Simulation summary

| crystal | symmetry | case | method | result | experiment |
|---|---|---|---|---|---|
| orthorhombic ThCoSi2 | Cmcm, no. 63 | - | r2SCAN | total solar absorptance of a smooth, flat surface 45 %; localised surface plasmon Q factor (−ε_1/ε_2) for 633 nm light 0.00; 633 nm reflectivity 49 % | - |
| ThPI | P4/nmm | - | r2SCAN+rVV10 | net magnetization 0.00 μB/atom | - |
| rhombohedral Zr2Ta3Al | R-3c, no. 167 | - | linear response in r2SCAN | λ_e-ph 0.87 | - |
| cubic Pa (protactinium metal) | Fm-3m, no. 225 | - | PET-OMat | temperature derivative of pressure at constant volume and 300 K from a machine-learned interatomic potential 1.80 MPa/K | - |
| monoclinic BaUO2Br6 | P21, no. 4 | - | r2SCAN | net magnetization 0.00 μB/atom | - |
| chalcopyrite InGaP2 | I-42d, no. 122 | - | r2SCAN+rVV10 | theoretical density 4.53 g/cm^3; energy relative to competing phases 11 meV/atom; E_coh 3.62 eV atom⁻¹ | - |
| trigonal Ni2H3 | P-3m1, no. 164 | - | r2SCAN | dω/dP of the highest-frequency Γ-point mode 6.52 cm⁻¹ per GPa; Grüneisen parameter γ of the highest Γ-point mode 1.05; dω/dP of the highest Raman-active mode 6.52 cm⁻¹ per GPa; lowest Grüneisen coefficient of Brillouin-zone-centre vibrations with frequencies exceeding 50 cm⁻¹ 1.05; bulk modulus B under hydrostatic conditions 187 GPa; ω_max(Γ) without LO-TO splitting 1161 cm-1 | - |
| Zr3Sb | Pm-3n | - | r2SCAN+rVV10 | theoretical density 7.50 g/cm^3; energy relative to competing phases 92 meV/atom; E_coh 5.68 eV atom⁻¹; N(E_F) 1.28 per eV per atom | - |
| tetragonal YbPd2Ge2 | I4/mmm, no. 139 | - | PBEsol | relative temperature coefficient of the electron-phonon resistivity, d(ln ρ)/dT, at room temperature 0.35 % per K | - |
| cubic UB6 | Pm-3m, no. 221 | compare: mixture | PBEsol | GGA-PBEsol atomic volume 9.39 A^3/atom; E_f (PBEsol) -0.239 eV atom⁻¹; largest magnetic moment on any atom in GGA-PBEsol 2.06 μ_B | - |
| trigonal CaLa2Si2Te2 | P-3m1, no. 164 | - | r2SCAN | V/N 28.3 A^3/atom | - |
| layered perovskite rubidium lanthanum tantalate | - | - | r2SCAN | V/N 15.3 A^3/atom | - |
| orthorhombic Na5PS4Br2 | Amm2, no. 38 | - | DD-RSH-CAM with spin-orbit coupling | computed excess of the smallest direct bandgap over the fundamental bandgap at the DD-RSH-CAM level 0.04 eV | - |
| orthorhombic TlVS3 | Cmc21, no. 36 | - | r2SCAN+rVV10 | theoretical density 5.33 g/cm^3; energy relative to competing phases 75 meV/atom; E_coh 4.04 eV atom⁻¹; N(E_F) 0.06 per eV per atom | - |
| monoclinic TlGaS2 (thallium thiogallate) | C2/c, no. 15 | - | HSE06 | computed smallest direct gap 2.82 eV; theoretical density 5.12 g/cm^3; energy relative to competing phases 31 meV/atom | TlGaS2 (monoclinic, C2/c): smallest direct gap 2.62 eV (single crystal, low temperature, exciton peak plus estimated exciton binding energy, exciton absorption) |
| tetragonal Hf2ReAg | P4/mmm, no. 123 | - | PBEsol | logarithmic average phonon frequency ω_log 11.9 meV; clean-limit London penetration depth 49 nm; clean-limit coherence length 1167 nm; twice the first moment of the Eliashberg function α²F(ω) 82 meV² | - |
| orthorhombic ZnGeS2 | Pnma, no. 62 | - | r2SCAN | electronic contribution to the dielectric constant 6.84; minimum optical phonon frequency at q = 0 28 cm-1; highest phonon frequency at Γ with the non-analytical term correction 378 cm-1 | - |
| tetragonal Cs3Rh6Pb2Bi4 | I4/mmm, no. 139 | - | r2SCAN, from the Fermi surface | ⟨ħω_p⟩ 2.77 eV | - |
| orthorhombic La2Te2S | Cmc21, no. 36 | - | r2SCAN+rVV10 | E_f -2.07 eV atom⁻¹ | - |
| orthorhombic NaLi2AgSe2 | Ibam, no. 72 | - | HSE06 | V/N 21.8 A^3/atom | - |
| monoclinic ScAs2P3 | P21/m, no. 11 | - | r2SCAN | V/N 20.0 A^3/atom | - |
| rhombohedral CsMgVO4 | R3, no. 146 | - | r2SCAN+rVV10 | ω_max(Γ) without LO-TO splitting 940 cm-1; phonon frequency ω of the strongest Raman-active mode with 120 < ω < 400 cm⁻¹ 307 cm-1; Raman scattering efficiency of the strongest peak in the 120–400 cm⁻¹ range 89.8 10⁻⁹ per cm and steradian; Raman efficiency summed over all non-longitudinal modes between 120 and 400 cm⁻¹ 142.8 10⁻⁹ per cm and steradian; fraction of the full spectrum's integrated Raman intensity due to the strongest line from 120 to 400 cm⁻¹ 38 % | - |
| monoclinic TlAuCl4 (thallium tetrachloroaurate) | C2/c, no. 15 | gap: HSE06, wavelength: 589, thickness: 500 | r2SCAN+rVV10 with independent particles and HSE06's gap, at long wavelengths | long-wavelength refractive index (IPA) 2.12; long-wavelength birefringence in the independent-particle approximation 0.442 | - |
| rhombohedral Ta4GaC3 | R-3m, no. 166 | - | anisotropic Eliashberg theory in PBEsol | superconducting critical temperature T_c (anisotropic Migdal–Eliashberg) 4.1 K | - |